First-principles data

Crystal  Case  Method  Remark  Result
bare TiN(100) surface  reaction MoCl5 → MoCl4* + Cl* at a full inhibitor layer of diethyl disulfide (bound by Et2S2 → 2 C2H5S*; 2.8 per nm²), 1.78 nm² cell, gas at 10 Pa  transition-state theory on rev-vdW-DF2//r2SCAN+rVV10  not checked against measurements; from a constrained structure, not a true saddle; other bonds change too; the top may be a constrained point on the way into the layer; with estimated vibrations  log10 of the reverse rate constant in s⁻¹ at 400 °C 7.3
amorphous SiO2 with 4.1 OH per 100 Å² of surface  reaction O-H* + Mo(MeCp)(CO)2(NO) → O-Mo(CO)2(NO)* + MeCpH (Mo(MeCp)(CO)2(NO) = dicarbonyl(methylcyclopentadienyl)(nitrosyl)molybdenum) at a full inhibitor layer of bis(dimethylamino)dimethylsilane (bound by SiMe2(NMe2)2 + H* → SiC4H12N* + C2H7N; 2.1 per nm²), less one molecule per cell,, 1.45 nm² cell, gas at 10 Pa  transition-state theory on ωB97M-V//r2SCAN+rVV10  not checked against measurements; one patch of a glass that a learned potential made; the reference layer relaxed to a lower form; the slab has a lower form; with estimated vibrations  E_a,des of the gaseous product at 250 °C (Arrhenius) 1.18 eV; log10 of the first-order rate constant for desorption of the gaseous product in s⁻¹ at 250 °C 6.3
bare (110) face of tungsten  reaction Zr(NMe2)4 → Zr(NMe2)3* + NMe2* (Zr(NMe2)4 = tetrakis(dimethylamido)zirconium) at a full inhibitor layer of aniline (bound by aniline → C6H6N* + ½ H2; 2.7 per nm²), 1.48 nm² cell  r2SCAN+rVV10  an unconfirmed saddle  Bader atomic charge of the Zr atom taking part in the reaction, at the transition state 2.34 e; Bader atomic charge of the N atom taking part in the reaction, at the transition state -1.17 e
amorphous HfO2 with 6.7 OH per 100 Å² of surface  reaction O-H* + Hf(NMe2)4 → O-Hf(NMe2)3* + HNMe2 (Hf(NMe2)4 = tetrakis(dimethylamido)hafnium) at a full inhibitor layer of benzotriazole (bound by benzotriazole + OH* → C6H4N3* + H2O; 4.2 per nm²), less one molecule per cell,, 1.19 nm² cell, gas at 10 Pa  transition-state theory on r2SCAN+rVV10  not checked against measurements; a lower path may exist; a surface atom is drawn up, over an unknown barrier; an unconfirmed saddle; one patch of a glass that a learned potential made; with estimated vibrations  log10 of the prefactor of the reaction from the adsorbed state in s⁻¹ at 250 °C 9.9; decadic logarithm of the rate coefficient in s⁻¹ for reaction out of the adsorbed state at 250 °C -12.7
amorphous Si3N4 with 4.3 NH2 and 4.3 NH per 100 Å² of surface  bis(N,N'-diisopropylacetamidinato)manganese adsorbed, 2.33 nm² cell  r2SCAN+rVV10  one patch of a glass that a learned potential made; the adsorbed molecule has a nearly broken bond; the slab has a lower form  d_min(Mn_molecule–N_surface) 2.31 Å; d_min(N_molecule–H_surface) 2.37 Å; largest relative Mn–N bond length change (elongation) in the adsorbed molecule 34 %; total Bader charge of the adsorbed molecule -0.08 e
bare (111) face of copper  reaction [C6H6N]* + CoCp(CO)2 → C5H5* + [C6H6N]Co(CO)2 (CoCp(CO)2 = dicarbonyl(cyclopentadienyl)cobalt) at a full inhibitor layer of aniline (bound by aniline → C6H6N* + ½ H2; 5.4 per nm²), 1.48 nm² cell  optB88-vdW//r2SCAN+rVV10  not checked against measurements; the top may be a constrained point on the way into the layer  energy of the transition state with respect to the separated reactants 7.05 eV
bare (0001) face of cobalt  reaction Ru(tmm)(CO)3 → C7H5O3Ru* + H* (by C-H scission; Ru(tmm)(CO)3 = tricarbonyl(trimethylenemethane)ruthenium) at a full inhibitor layer of butylphosphonic acid (bound by BuPO3H2 → PC4H10O3* + ½ H2; 5.4 per nm²), 1.47 nm² cell, gas at 10 Pa  transition-state theory on optB88-vdW//r2SCAN+rVV10  not checked against measurements; from a constrained structure, not a true saddle; the inhibitors move aside, over an unknown barrier; with estimated vibrations  decadic logarithm of the rate coefficient in s⁻¹ for reaction out of the adsorbed state at 250 °C -63.9
O-precovered Ru(0001) (θ = 0.25 ML, hcp hollows, 2×2 structure)  reaction Ru(tmm)(CO)3 → Ru(tmm)(CO)2* + CO* (Ru(tmm)(CO)3 = tricarbonyl(trimethylenemethane)ruthenium) at a full inhibitor layer of (dimethylamino)trimethylsilane (bound by SiMe3(NMe2) → SiC3H9* + C2H6N*; 1.1 per nm²), less one molecule per cell,, 1.76 nm² cell, gas at 10 Pa  transition-state theory on r2SCAN+rVV10  not checked against measurements; the product can fall back, so it assumes a further step that takes 1 s; with estimated vibrations  log10(r_net / s⁻¹) per site at 150 °C, competing reactions neglected 3.0; log10(r_net / s⁻¹) per site at 250 °C, competing reactions neglected 2.6; log10(r_net / s⁻¹) per site at 350 °C, competing reactions neglected 2.4
disordered RuO2 layer on Ru(0001), with 3.8 OH per nm² (a model of ruthenium's native oxide)  reaction O-H* + Ru(EtCp)2 → O-Ru(EtCp)* + EtCpH (Ru(EtCp)2 = bis(ethylcyclopentadienyl)ruthenium) at a full inhibitor layer of butylphosphonic acid (bound by BuPO3H2 + OH* → PC4H10O3* + H2O; 3.8 per nm²), less one molecule per cell,, 1.57 nm² cell, gas at 10 Pa  transition-state theory on r2SCAN+rVV10  not checked against measurements; from a constrained structure, not a true saddle; its electronic state is in doubt; one patch of a glass that a learned potential made; the final products' energy is unknown; the reference layer relaxed to a lower form; with estimated vibrations  log10(r_net / s⁻¹) per site at 150 °C, competing reactions neglected -56.6; log10(r_net / s⁻¹) per site at 250 °C, competing reactions neglected -46.1; log10(r_net / s⁻¹) per site at 350 °C, competing reactions neglected -39.0
bare TiSi2(001) in the C54 phase  reaction C2H5O* → C2H4 + OH* at a full inhibitor layer of ethanol (bound by EtOH → C2H5O* + H*; 5.1 per nm²), 1.57 nm² cell  transition-state theory on rev-vdW-DF2//r2SCAN+rVV10  r2SCAN+rVV10 missed its lab check on layers' densities and losses; a lower path may exist; the loss may only thin the layer; the slab has a lower form  log10(r_net / s⁻¹) per site at 150 °C, competing reactions neglected -4.2; log10(r_net / s⁻¹) per site at 250 °C, competing reactions neglected -0.9; log10(r_net / s⁻¹) per site at 350 °C, competing reactions neglected 1.3; log10(r_net / s⁻¹) per site at 450 °C, competing reactions neglected 2.9
amorphous Al2O3 with 7.2 OH per 100 Å² of surface  reaction O-H* + InCp → O-In* + CpH (InCp = (cyclopentadienyl)indium) at a full inhibitor layer of aniline (bound by aniline + OH* → C6H6N* + H2O; 4.5 per nm²), less one molecule per cell,, 1.11 nm² cell, gas at 10 Pa  transition-state theory on HSE06-D3(BJ)//r2SCAN+rVV10  not checked against measurements; one patch of a glass that a learned potential made; the slab has a lower form; with estimated vibrations  log10(r_net / s⁻¹) per site at 150 °C, competing reactions neglected -5.7; log10(r_net / s⁻¹) per site at 250 °C, competing reactions neglected -4.6; log10(r_net / s⁻¹) per site at 350 °C, competing reactions neglected -3.8
Si0.5Ge0.5(100)-(2×1), with one H on each dimer atom versus amorphous SiO2 with 4.1 OH per nm²  initial uptake of GeCl4 with no inhibitor, precursor at 10 Pa  transition-state theory on rev-vdW-DF2//r2SCAN+rVV10 (no better than guessing on published processes)  this method missed its lab check on sticking probabilities; first steps on ideal surfaces, not a film's selectivity; one patch of a glass that a learned potential made; the limits are for a further step that takes 1 s or no time; the reference surface relaxed to a lower form; the slab has a lower form; this approach missed its lab check on selectivity; uptake on H-terminated SiGe may be too low; uptake on SiO2 may be too high  lower bound on log₁₀ of the uptake rate on H-passivated SiGe relative to that on SiO2 (T = 400 °C) -4.1; lower bound on log₁₀ of the uptake rate on H-passivated SiGe relative to that on SiO2 (T = 500 °C) -3.6; lower bound on log₁₀ of the uptake rate on H-passivated SiGe relative to that on SiO2 (T = 600 °C) -3.1; upper bound on the base-10 logarithm of the ratio of the uptake rate on hydrogen-passivated SiGe to that on SiO2 at 400 °C -1.0; upper bound on the base-10 logarithm of the ratio of the uptake rate on hydrogen-passivated SiGe to that on SiO2 at 500 °C -0.7; upper bound on the base-10 logarithm of the ratio of the uptake rate on hydrogen-passivated SiGe to that on SiO2 at 600 °C -0.5
Si(100)-(2×1) with two Cl per dimer, one on each dimer atom  reaction SnCl4 → SnCl3* + Cl* (opening one of the surface's Si-Si bonds), 1.18 nm² cell, gas at 10 Pa  transition-state theory on rev-vdW-DF2//r2SCAN+rVV10  this method missed its lab check on sticking probabilities; an approximate top, which may be no true saddle; its electronic state is in doubt; the product can fall back, so it assumes a further step that takes 1 s; with estimated vibrations  log10(r_net / s⁻¹) per site at 150 °C, competing reactions neglected -26.4; log10(r_net / s⁻¹) per site at 250 °C, competing reactions neglected -23.8; log10(r_net / s⁻¹) per site at 350 °C, competing reactions neglected -22.0; log10(r_net / s⁻¹) per site at 450 °C, competing reactions neglected -20.7
a-MoO3 surface (4.1 OH nm⁻²) representing the native oxide of molybdenum  reaction Ru(EtCp)2 → C14H17Ru* + H* (by C-H scission, and then H2O leaves to the gas; Ru(EtCp)2 = bis(ethylcyclopentadienyl)ruthenium) at a full inhibitor layer of butanethiol (bound by BuSH + OH* → C4H9S* + H2O; 4.1 per nm²), less one molecule per cell,, 1.46 nm² cell, gas at 10 Pa  transition-state theory on HSE06-D3(BJ)//r2SCAN+rVV10  not checked against measurements; one patch of a glass that a learned potential made; with estimated vibrations  decadic logarithm of the rate coefficient in s⁻¹ for reaction out of the adsorbed state at 250 °C -7.6
bare (110) face of molybdenum  reaction MoCl5 → MoCl4* + Cl* at a full inhibitor layer of 1,3-diisopropylimidazol-2-ylidene (bound by IiPr → C9H15N2* + ½ H2; 2.0 per nm²), 1.54 nm² cell  r2SCAN+rVV10  not checked against measurements; from a constrained structure, not a true saddle; the reference layer relaxed to a lower form  energy of the transition state with respect to the separated reactants -2.71 eV
OH-terminated wz-CoO(0001), 5.7 bridge-bonded OH per nm², a model for cobalt's native oxide  tricarbonyl(trimethylenemethane)ruthenium adsorbed on a full inhibitor layer of butanethiol (bound by BuSH + OH* → C4H9S* + H2O; 5.7 per nm²), 1.40 nm² cell  HSE06-D3(BJ)//r2SCAN+rVV10  not checked against measurements  molecular adsorption energy (negative if bound) -0.34 eV